Computed values

Within DFT-r2SCAN, tetragonal AlAsS4 (I-4, tetragonal) is found to have a V/N of 24 Å^3/atom.

Within DFT-r2SCAN, rhombohedral LuSc3O6 (R3, rhombohedral) is found to have a V/N of 12 Å^3/atom.